Computed values

Calculations on Zr at the vanadium position in B2 VRu (space group Pm-3m, #221) (substituted fraction x = 1/16) with PET-OMat-S (machine-learned potential) yield an energy of substitution of -0.24 eV.

With HSE06 hybrid DFT, we obtain for Ru at the Ge position in germanium disulphide (GeS2) (space group I-42d, #122) (substituted fraction x = 1/10) a theoretical max. energy gap near E_F of 1.554 eV and a theoretical energy separation between the highest filled and lowest empty states of 1.554 eV. In experiments on undoped GeS2 (phase not stated), the band gap is 3.4 eV.

Calculations on Y2GaSi2 (space group Immm) with PET-OMAD-S (machine-learned potential) yield a G_H of 46.80 GPa, an aggregate Young's modulus Y (VRH) of 117.8 GPa, a Poisson's ratio (Hill) of 0.258, a v_L (polycrystal) of 5.313 km/s, a v_t (polycrystal) of 3.033 km/s and a Debye temperature from elastic constants of 370.8 K.

Calculations on Hg at the Li position in Li2CrO2F (space group P-3m1, #164) (substituted fraction x = 1/8) with r²SCAN+rVV10 (remark: not the ground state) yield a total magnetic moment per cell of 13 μB and a largest on-site spin moment of 2.609 μB.